| formula | symmetry | theory | shear modulus [GPa] | E [GPa] | negative ratio of transverse to axial strain | crystallographic density Dx [g cm⁻³] | bulk modulus [GPa] | A^U |
|---|---|---|---|---|---|---|---|---|
| NiCuAu2 | Cmmm, no. 65 | DFT (r2SCAN) | 43.8 | 121 | 0.38 | 15.1 | 168 | 3.9 |
| Fe6Zn2CN | C2/m, no. 12 | DFT (r2SCAN) | 86.6 | 221 | 0.28 | 7.28 | 163 | 0.16 |
| RbLaMo2O8 | P4/nnc, no. 126 | DFT (r2SCAN) | 27.3 | 68.1 | 0.24 | 4.59 | 43.0 | 0.46 |
| Zr2TaSe6 | C2/m, no. 12 | r²SCAN+rVV10 | 19.4 | 49.4 | 0.27 | 6.21 | 30.4 | 7.4 |
| La4SiSbSe2 | P2/m, no. 10 | r²SCAN+rVV10 | 37.0 | 93.2 | 0.26 | 5.86 | 64.4 | 1.3 |
| Sr2AlVO6 | Fm-3m | DFT (r2SCAN) | 125 | 307 | 0.23 | 5.30 | 191 | 0.26 |
| PtS4F | P-1, no. 2 | r²SCAN+rVV10 | 15.1 | 37.5 | 0.24 | 4.39 | 12.4 | 20 |
| Ba2AuGe3 | Fmmm, no. 69 | DFT (r2SCAN) | 36.1 | 88.2 | 0.22 | 6.85 | 51.8 | 0.23 |